First-principles data

reduced-density amorphous InGaZnO4 (ρ = 4.75 g cm⁻³), O atom (neighbours Zn at 1.86 Å (which has 3 O), Zn at 1.93 Å (4 O), In at 2.05 Å (5 O)), defect-free, quenched sample 1, 1 eV broadening, energy scale calibrated to ZnO's measured peak | LAK with a full core hole on r2SCAN geometries (remark: not checked against measurements; a learned potential made the glass) | O K-edge XAS peak cross-section (1st of 3 peaks) 1.11 Mb | O K-edge XANES peak height (absolute cross section, 2nd of 3 peaks) 0.72 Mb | O K-edge XANES peak cross-section (peak 3 of 3) 0.43 Mb